DFT (LDA) predicts that the Rh-Co-Al compound Rh3Co3Al2 in #187 (remark: doubtful) has a volume per atom of 12.0 A^3/atom. DFT-PBE predicts that LaLuAl2O6 in R3 (+1% biaxial strain in the (0001) plane, other dimensions held) has a mean distance to the closest neighbouring atom of 2.001 Å, a min. Al–1NN distance of 1.914 Å and a maximum distance from Al to its first-shell neighbors of 1.976 Å. DFT-PBEsol predicts that the Cd-Sn compound Cd5Sn in #155 has a density of states within about 0.2 eV of the Fermi energy of 0.397 states/eV per atom. DFT-PBEsol predicts that Rb2Ag2SiGeO6 in C2 has a mass per unit volume of 4.920 g/cm3, a mean distance to the closest neighbouring atom of 1.939 Å, a cell length a of 6.162 Å, a unit cell dimension b of 12.36 Å, a c-axis lattice parameter of 5.224 Å and a β (conventional cell) of 98.06 °. PW91 predicts that TaSiC2 in #186 has a DOS(EF) of 0.371 states/eV per atom. DFT-PBEsol gives hafnium vanadium silicide (HfV2Si3) in #65 a volume per atom of 14.1 A^3/atom. DFT-PBEsol predicts that Au2CuIn in P4/mmm (+3% biaxial strain in the (001) plane) has a density of states within about 0.2 eV of the Fermi energy of 0.296 states/eV per atom and a mean Fermi velocity ⟨vF⟩ of 11.47 10⁵ m/s. DFT-PBE gives hafnium titanium vanadium oxide (HfTi2VO8) in #8 (remark: doubtful: the gap is so narrow that the bands may be inverted) a hole effective mass (harmonic mean over directions) of 2.217 mₑ. DFT-PBE gives the Fe-Co-Cu compound Fe2Co3Cu3 in #99 (ε_biax = +3.6% in the (001) plane, all other strains zero) a mean distance to the closest neighbouring atom of 2.515 Å, a min. Cu–1NN distance of 2.570 Å and a maximum distance from Cu to its first-shell neighbors of 2.709 Å. DFT-PBEsol predicts that Mg3BeS3Se in #160 has a volume per atom of 21.2 A^3/atom. DFT-r2SCAN gives ordered Hf0.5Zr0.25Ti0.25O2 in #121 (+2% uniaxial deformation along [110]) (remark: doubtful) an electron band mass of 2.47 mₑ. r2SCAN+D3(BJ) predicts that titanium tantalum niobium nitride (TiTaNb2N4) in #156 ((0001) plane strained biaxially by -1.5%) has a density of states within about 0.2 eV of the Fermi energy of 0.236 states/eV per atom, an E_strain of 11.27 meV atom⁻¹ and an average in-plane stress (tensile positive) of -12.21 GPa. DFT-PBE predicts that potassium tetrafluoroaluminate in #119 ([100], [001] shear strain component = +4.5%) has an E_strain of 0.189 meV atom⁻¹ and a shearing stress (τ) of 0.072 GPa. DFT-PBEsol predicts that the Co-Ni-Cu compound Co2NiCu in #25 ((001) plane strained biaxially by -3.6%) has a magnetic moment of 0.92 μB per atom. PW91 predicts that sodium gold oxide (Na3AuO) in #221 has a volume per atom of 19.6 A^3/atom. SevenNet-l3i5 (machine-learned potential) predicts that MgZn5O6 in P-4m2 has a formation enthalpy of -1.63 eV per atom. RPBE gives a two-dimensional (2D) nanosheet of ordered Bi2Te1.5Se1.5 (isotropic in-plane strain of +1.5%) a CBM depth below vacuum of 4.72 eV. DFT-PBEsol gives ordered Ga0.5Al0.5As in #156 a B0 of 71 GPa. DFT-PBE predicts that Os4GeSi3 in R3 (+3% biaxial strain in the (11-20) plane) (remark: doubtful: the gap is so narrow that the bands may be inverted) has a hole effective mass (harmonic mean over directions) of 0.764 mₑ. PET-OMAD-S (machine-learned potential) predicts that Al6AsP2Sb3 in #8 (-1.6% uniaxial deformation along [001]) has a volume per atom of 24.8 A^3/atom. HSEsol predicts that HfVN2 in P4/mmm has a maximum local spin moment of 1.773 μ_B. DFT-PBE gives Ba3CaBr8 in Pm-3m a hole effective mass (harmonic mean over directions) of 0.934 mₑ, a Voigt–Reuss–Hill shear modulus of 6.60 GPa, a polycrystalline Young's modulus (Hill) of 18.25 GPa, a C11 of 49.65 GPa and a C12 of 14.13 GPa. DFT-r2SCAN predicts that the Li-Er-Ta compound LiErTa in #194 (remark: doubtful) has a volume per atom of 20.6 A^3/atom. RPBE+D3 predicts that ordered In0.5Ga0.5S0.375Se0.625 in #156 ([1-100], [0001] shear strain component = +4.5%) (remark: doubtful) has a hole effective mass (harmonic mean over directions) of 0.279 mₑ.